oxygen vacancy with incorporated chlorine near the interface of amorphous SiO<sub>2</sub> on amorphous InGaZnO<sub>4</sub>, model 2, within non-crystalline SiO<sub>2</sub>, 5.7 Å from interface no. 1 by HSE06 hybrid DFT (remark: one site in one model; shallow levels aren't counted) -> stable charge across the gap of amorphous InGaZnO4 1 e
near-interface Zn_Al in an a-Al<sub>2</sub>O<sub>3</sub>/a-InGaZnO<sub>4</sub> stack, 4-coordinated site (all O) in amorphous Al<sub>2</sub>O<sub>3</sub>, 1.6 Å away from interface 1 by HSE06 hybrid DFT (remark: one site in one model; shallow levels aren't counted) -> stable charge across the gap of amorphous InGaZnO4 -1 e
O-vacancy defect near the interface of an amorphous HfO<sub>2</sub> film on amorphous InGaZnO<sub>4</sub>, within non-crystalline HfO<sub>2</sub>, 1.1 Å from interface no. 1 by TASK (remark: one site in one model; shallow levels aren't counted; a nearby site is lower; a lower state of another sort isn't counted; a lower structure may be missing) -> stable charge across the gap of amorphous InGaZnO4 2 e